Calculated properties

Task: estimate the DD-PBE0 on HSE06 geometries result for the point defect F_O in A-lanthanum sesquioxide (charge 0, spin 1/2, on the O site with 6 La at a mean 2.73 Å, about C3v symmetry, nucleus: La with 7 O at 2.37 to 2.86 Å, with the most spin, mean of 3 alike) (remark: hardly checked against measurements for such a metal; this charge is never the stable one; the defect's images may have set the spin's place; the orbital term is left out, and may be large; the isotropic part lacks core polarization).
Answer: isotropic hyperfine constant a_iso of ¹³⁹La -5.12 MHz and axial component T of the ¹³⁹La A-tensor (A∥ = a_iso + 2T) 5.60 MHz